DFT results

When a (101) film of MoCr8 (about 8 Å thick ({310} on the underlying cubic axes), with W for the outermost Cr) is calculated with HSE06, the calculated bandgap is 0.00 eV.
When a BaCaBiBr(10-11) slab (R-3m) (9.0-Å-thick slab) is calculated with HISS, the calculated bandgap is 2.21 eV.
We ran HISS on a PdNi2Al3(101) slab (P4/mmm) (5.5-Å-thick slab) and found that its calculated bandgap is 0.00 eV.
We ran GAM on Sr2Si3 (Cmcm) and found that its calculated bandgap is 0.00 eV.
We ran GGA-PBEsol on an In2GaNSb2(11-20) slab (P3m1) (8.2-Å-thick slab) and found that its calculated bandgap is 0.26 eV.
We ran HISS on a CuO2Br(11-20) slab (R-3m) (4.7-Å-thick slab) (remark: doubtful) and found that its calculated bandgap is 0.57 eV.
We ran HSE06 on a (010) surface slab of Pt5In (about 12 Å thick, with copper in place of the outermost platinum) and found that its calculated bandgap is 0.00 eV.
When a 2D sheet of RhSeI (P2_1/m) (1L) is calculated with SG4, the calculated bandgap is 1.00 eV.
When Zn4SSeTe2 (I-42m) is calculated with TASK, the calculated bandgap is 2.38 eV.
We ran HISS+SOC on Hf2RuPdBi2 (I-42d) and found that its calculated bandgap is 0.82 eV.
When a RuAl8(100) slab (I4/mmm) (12.6-Å-thick slab) is calculated with HSE06, the calculated bandgap is 0.00 eV.
When Sr2CaP4 (Fdd2) is calculated with HSE06, the calculated bandgap is 1.57 eV.
When the (100) surface of HfCuGeSi (P4/nmm) (11.1 Å film) is calculated with r²SCAN, the calculated bandgap is 0.00 eV.
We ran HSE06 on a Ba3SiI2(010) slab (Fddd) (6.9-Å-thick slab) and found that its calculated bandgap is 0.92 eV.
We ran r²SCAN on SrMgPt2Sn (I-4m2) and found that its calculated bandgap is 0.00 eV.
When a Pd2Te(001) slab (I4/mmm) (8.2-Å-thick slab) is calculated with r²SCAN+rVV10, the calculated bandgap is 0.00 eV.
We ran HSE06 on the (10-10) surface of Mg3Ru2PtSn3 (P-62m) (19.4 Å film) and found that its calculated bandgap is 0.00 eV.
We ran HSE06 on Hf3Ti2S5Se5 (Cm) and found that its calculated bandgap is 0.68 eV.
When BaSnF6 (R-3m) is calculated with HSE06, the calculated bandgap is 7.51 eV.
We ran HSE06 on a BaCuAs(001) slab (P2_13) (9.9-Å-thick slab) and found that its calculated bandgap is 1.44 eV.
When an Al2GeO5(001) slab (Cmcm) (14.2-Å-thick slab) is calculated with GGA-PBEsol, the calculated bandgap is 3.27 eV.
When Cd4SeSPo2 (I-4) is calculated with GGA-PBEsol, the calculated bandgap is 0.00 eV.
We ran GGA-PBEsol on La2LuScO6 (P-6m2) and found that its calculated bandgap is 3.17 eV.
We ran GGA-PBEsol on a Lu2TiO5(001) slab (Cmcm) (15.4-Å-thick slab) and found that its calculated bandgap is 3.02 eV.